DFT results

According to SCAN0, monoclinic N2 O1 Si1 Zr1 in Cc has a theoretical minimum vertical band gap of 5.704 eV.